Computed values

crystal & case & functional & remark & (0/-1) charge transition level above the VBM of 4H-SiC [eV] \\
\hline
undercoordinated C atom with three Si neighbours near the interface of 4H-SiC/SiO$_2$ on the polar faces of the 4H-SiC & 1.0 Å into the 4H-SiC from interface 2, the C face, (000-1), of 4H-SiC against SiO2 & HISS & one site in one model; the same calculation in HSE06 failed its lab check & 2.20 \\